r²SCAN+U gives BaMnTcO6 in No. 149 a minimum Mn–O interatomic distance of 1.90 Å, a minimum Tc–O interatomic distance of 1.91 Å and a minimum Ba–O interatomic distance of 2.70 Å.
r²SCAN+rVV10 predicts that RbK3Tl4Br8 in No. 166 has a minimum K–Br interatomic distance of 3.28 Å, a minimum Tl–Br interatomic distance of 3.28 Å and a minimum Rb–Br interatomic distance of 3.34 Å.
r2SCAN meta-GGA predicts that Na2TlHgF8 in No. 2 has a minimum Hg–F interatomic distance of 2.08 Å, a minimum Tl–F interatomic distance of 2.12 Å and a minimum Na–F interatomic distance of 2.31 Å.
r2SCAN meta-GGA gives BaAg2GeS4 in No. 23 a minimum Ge–S interatomic distance of 2.22 Å, a minimum Ag–S interatomic distance of 2.48 Å and a minimum Ba–S interatomic distance of 3.30 Å.
r2SCAN meta-GGA gives BaSrRu2Ge2 in No. 99 a minimum Ru–Ge interatomic distance of 2.48 Å, a minimum Sr–Ru interatomic distance of 3.14 Å and a minimum Ba–Ru interatomic distance of 3.30 Å.
r²SCAN+U+rVV10 predicts that Tl2MnGeBr6 in No. 148 has a minimum Mn–Br interatomic distance of 2.66 Å, a minimum Ge–Br interatomic distance of 2.76 Å and a minimum Tl–Br interatomic distance of 3.29 Å.
r2SCAN meta-GGA predicts that Ba2CmTaO6 in No. 148 has a minimum Ta–O interatomic distance of 2.00 Å, a nearest-neighbour distance d(Cm–O) of 2.32 Å and a minimum Ba–O interatomic distance of 2.75 Å.
r2SCAN meta-GGA predicts that Pd2PtAg5 in No. 71 has a minimum Pd–Ag interatomic distance of 2.66 Å, a nearest-neighbour spacing d(Ag–Ag) of 2.72 Å and a nearest-neighbour spacing d(Pt–Pt) of 2.77 Å.
r2SCAN meta-GGA predicts that La8Ge5Te in No. 82 has a minimum La–Ge interatomic distance of 3.05 Å and a minimum La–Te interatomic distance of 3.24 Å.
r²SCAN+rVV10 predicts that Rb2TiI6 in No. 225 has a minimum Ti–I interatomic distance of 2.75 Å and a minimum Rb–I interatomic distance of 3.99 Å.
r2SCAN meta-GGA predicts that SrBiO2F in No. 11 has a minimum Bi–O interatomic distance of 2.05 Å and a minimum Sr–F interatomic distance of 2.44 Å.
r2SCAN meta-GGA predicts that YRhGa4 in Pmma has a minimum Rh–Ga interatomic distance of 2.36 Å, a nearest-neighbour spacing d(Ga–Ga) of 2.60 Å and a minimum Y–Rh interatomic distance of 2.93 Å.
r2SCAN meta-GGA predicts that La3IrSi3 in No. 12 has a nearest-neighbour spacing d(Si–Si) of 2.44 Å, a minimum Ir–Si interatomic distance of 2.46 Å, a minimum La–Ir interatomic distance of 3.09 Å and a minimum La–Si interatomic distance of 3.11 Å.
r²SCAN+rVV10 gives Rb2NaLaBr6 in No. 14 a minimum Na–Br interatomic distance of 2.89 Å, a minimum La–Br interatomic distance of 2.92 Å and a minimum Rb–Br interatomic distance of 3.42 Å.
r²SCAN+U+rVV10 gives CsMgTiBr6 in No. 5 a minimum Ti–Br interatomic distance of 2.59 Å, a minimum Mg–Br interatomic distance of 2.64 Å and a minimum Cs–Br interatomic distance of 3.56 Å.
r2SCAN meta-GGA predicts that Rb2CmO3 in C2/m has a nearest-neighbour distance d(Cm–O) of 2.29 Å and a minimum Rb–O interatomic distance of 2.70 Å.
r²SCAN+rVV10 gives Sr3OSe2 in No. 15 a minimum Sr–O interatomic distance of 2.32 Å and a minimum Sr–Se interatomic distance of 3.10 Å.
r2SCAN meta-GGA predicts that Sr2AgO2F2 in No. 139 has a minimum Ag–O interatomic distance of 2.09 Å and a minimum Sr–F interatomic distance of 2.52 Å.
r2SCAN meta-GGA gives Ag5In in No. 65 a nearest-neighbour spacing d(Ag–Ag) of 2.87 Å and a minimum Ag–In interatomic distance of 2.93 Å.
r2SCAN meta-GGA gives Li3NdSb2 in No. 164 a minimum Li–Sb interatomic distance of 2.75 Å, a nearest-neighbour spacing d(Li–Li) of 2.86 Å and a minimum Nd–Sb interatomic distance of 3.25 Å.
r²SCAN+rVV10 predicts that Rb2TlAs in No. 11 has a minimum Tl–As interatomic distance of 2.81 Å and a minimum Rb–As interatomic distance of 3.51 Å.
r2SCAN meta-GGA gives Hf6CoRh5 in No. 65 a minimum Hf–Co interatomic distance of 2.79 Å and a minimum Hf–Rh interatomic distance of 2.79 Å.
r2SCAN meta-GGA predicts that Li2ZrS3 in No. 12 has a minimum Zr–S interatomic distance of 2.56 Å and a minimum Li–S interatomic distance of 2.58 Å.
r2SCAN meta-GGA gives NiAs-type PtBi a nearest-neighbour spacing d(Pt–Pt) of 2.77 Å and a minimum Pt–Bi interatomic distance of 2.88 Å.